elementary step Mo((CH3)3CN)2(N(CH3)2)2(ads) → Mo((CH3)3CN)2(N(CH3)2)(ads) + N(CH3)2(ads) on CH3-precovered Mo(321) (5.4 CH3 nm⁻²), simulation cell of 1.67 nm² in the surface plane / harmonic transition-state theory on r2SCAN+rVV10//rev-vdW-DF2 (remark: the same calculation in rev-vdW-DF2 missed its lab check on clean surfaces' barriers; the layer rearranges into a higher form than its reference, and a lower one may exist; an adsorbed state may be short-lived; the barrier may be far too high, as the path may not begin at the reactant's lowest pose; the saddle has no imaginary mode on a rigid slab; the search may have missed a lower arrangement of the layer; may be too fast, as any rise to the separated fragments isn't counted) / log10 of the forward rate constant in s⁻¹ (200 °C) 4.8 / log10 of the forward rate constant in s⁻¹ (300 °C) 6.2 / log10 of the forward rate constant in s⁻¹ (400 °C) 7.1
reaction Ni(acac)2* → Ni(acac)* + acac* on Ni/Si-terminated NiSi(111) precovered with 3.9 CH3 per nm², 1.54 nm² cell, acac: acetylacetonate / harmonic transition-state theory on rev-vdW-DF2 (remark: this method missed its lab check on clean surfaces' barriers; the path may rise further; a lower path may have been missed; only an estimate, as no saddle converged; may be too fast, as any rise to the separated fragments isn't counted; DFT didn't follow the whole path) / log10 of the forward rate constant in s⁻¹ (200 °C) 9.8 / log10 of the forward rate constant in s⁻¹ (300 °C) 10.4 / log10 of the forward rate constant in s⁻¹ (400 °C) 10.9
dinickel silicide (space group Pnma), Mn-on-Si substitution / PBEsol on r2SCAN geometries (remark: not checked against measurements) / solution energy (against bulk Mn and bulk Si) 1.82 eV
Si(110) with a monolayer of H (one on each outermost Si atom), etch step (*Si)(*SiH)2Si(OCH3) + H2O(g) → (*Si)(*SiH)Si(OCH3)(OH) + *SiH2 (H2O breaking the Si-Si chain bond), periodic slab with a lateral area of 1.25 nm² / r2SCAN+rVV10 / Si-O distance at the transition state (a bond that the reaction forms) 1.89 Å / Si-H distance at the transition state (a bond that the reaction forms) 1.70 Å / O-H distance at the transition state (a bond that the reaction breaks) 1.37 Å / Si-Si distance at the transition state (a bond that the reaction breaks) 2.73 Å / lower bound on the transition state's imaginary frequency 1036 cm-1